Computed values

1. RbAuCl₄ (C2/c): r2SCAN+rVV10 magnetic moment per atom 0.00 μ_B/atom
2. LaAcN2 (Pmm2): r2SCAN+rVV10 magnetic moment per atom 0.00 μ_B/atom
3. antifluorite K2Se (Fm-3m): r²SCAN magnetic moment per atom 0.00 μ_B/atom
4. ErScS₃ (Pnma): r²SCAN (remark: 4f moments left out) magnetic moment per atom 0.00 μ_B/atom